DFT results

Ga3P2As [Imm2] by DFT-LDA → ΔHf -0.36 eV atom⁻¹
LaCs3Br6 [Fm-3m] by PET-OMAD-S (machine-learned potential) → ΔHf -1.80 eV atom⁻¹
wurtzite MgO [P63mc] by DFT (PBE) → ΔHf -2.66 eV atom⁻¹ [measured: MgO (Fm-3m): formation enthalpy -612 kJ/mol (298 K)]
Na6SiS [P-6m2] by DFT (PBE) (remark: doubtful: it includes the strain energy of another functional's geometry) → ΔHf -0.27 eV atom⁻¹
SnRuSr2O6 [Fm-3m] by DFT-LDA (remark: doubtful: it includes the strain energy of another functional's geometry) → ΔHf -2.34 eV atom⁻¹
NiTiPd2Ge2 [P-6m2] by DFT (PBEsol) → ΔHf -0.38 eV atom⁻¹
Li4CdGeO4 [C2/m] by MACE-MPA-0 (machine-learned potential) → ΔHf -1.45 eV atom⁻¹
AgPdMn2As2 [P-4m2] by SevenNet-l3i5 (machine-learned potential) (remark: not the ground state) → ΔHf -0.08 eV atom⁻¹
PbCd5S6 [Cm] by PBE+D3(BJ) (remark: doubtful: it includes the strain energy of another functional's geometry) → ΔHf -0.63 eV atom⁻¹
HfTi3 [P-6m2] by RPBE → ΔHf 0.04 eV atom⁻¹
Zr2CN [P3m1] by r2SCAN+rVV10 (remark: doubtful: it includes the strain energy of another functional's geometry) → ΔHf -1.62 eV atom⁻¹
NiCo5Nb2Ti2 [P4/mmm] by DFT (PBE) → ΔHf -0.18 eV atom⁻¹
CuAu-I ordered InGaAs2 [P-4m2] by DFT (PBEsol) → ΔHf -0.24 eV atom⁻¹
Zr4MgO8 [R-3m] by DFT (PBEsol) → ΔHf -3.03 eV atom⁻¹
HfZrSn2O6 [R3m] by MACE-MPA-0 (machine-learned potential) → ΔHf -2.64 eV atom⁻¹
D023 Al3Ti by optB88-vdW → ΔHf -0.42 eV atom⁻¹ [measured: Al3Ti (DO22, I4/mmm): formation enthalpy -146.4 kJ/mol (298 K)]
MoVSe3Te [P3m1] by MACE-MPA-0 (machine-learned potential) (remark: doubtful: it includes the strain energy of another functional's geometry) → ΔHf -0.57 eV atom⁻¹
SnPb3Si [R3m] by DFT-LDA → ΔHf 0.33 eV atom⁻¹
Ni3Pt2PdSi6 [P4mm] by WC (remark: doubtful: it includes the strain energy of another functional's geometry) → ΔHf -0.54 eV atom⁻¹
Pb2SnCd2S5 [R3m] by DFT-LDA → ΔHf -0.65 eV atom⁻¹
NbHf2TiO8 [Cmm2] by r2SCAN meta-GGA (remark: doubtful: it includes the strain energy of another functional's geometry) → ΔHf -3.40 eV atom⁻¹
Zn2CuMgO4 [P-42m] by SevenNet-0 (machine-learned potential) → ΔHf -1.46 eV atom⁻¹
wurtzite GaP [P63mc] by MS2 → ΔHf -0.40 eV atom⁻¹ [measured: GaP (F-43m): formation enthalpy -24 kcal/mol (298 K)]
Ga2AlAs3 [I-4m2] by MACE-MPA-0 (machine-learned potential) → ΔHf -0.40 eV atom⁻¹
W2SeO9 [P4/mmm] by DFT (PBE) → ΔHf -1.38 eV atom⁻¹
Cu2BaSe2 [I4/mmm] by r2SCAN meta-GGA → ΔHf -1.01 eV atom⁻¹
VNa2CS [P-6m2] by DFT (PBEsol) → ΔHf 0.14 eV atom⁻¹
NiIrRu2Si8 [P2/m] by SCAN (remark: doubtful: it includes the strain energy of another functional's geometry) → ΔHf -0.40 eV atom⁻¹
TiSiC2 [P-4m2] by r2SCAN+rVV10 → ΔHf -0.18 eV atom⁻¹
VAlS4, sheet by DFT (PBE) (remark: doubtful: it includes the strain energy of another functional's geometry) → ΔHf -0.74 eV atom⁻¹
InGaScAlO6 [R3] by DFT (PBE) (remark: doubtful: it includes the strain energy of another functional's geometry) → ΔHf -2.39 eV atom⁻¹
TlKBr2 [P-3m1] by DFT (PBEsol) → ΔHf -1.36 eV atom⁻¹